First-principles data

Crystal  System  Method  Remark  ΔE‡ relative to the adsorbed state [eV]  Apparent activation barrier relative to the separated reactants [eV]  Energy barrier of the back reaction from the adsorbed products [eV]  Maximum energy climb along the path through desorption, from any state to a later one [eV]
amorphous SiO2 with 4.1 F per nm²  ligand transfer F* + B(CH3)3 → CH3* + BF(CH3)2, which hands CH3 to a top Si atom (originally bonded to 3 O and 1 F), 1.45 nm² cell  ωB97M-V//r²SCAN+rVV10 with a CCSD(T) cluster correction  r2SCAN+rVV10 missed its lab check on barriers; one patch of a glass that a learned potential made; the surface is metastable, as it has a lower form  2.19  1.70  2.32  2.19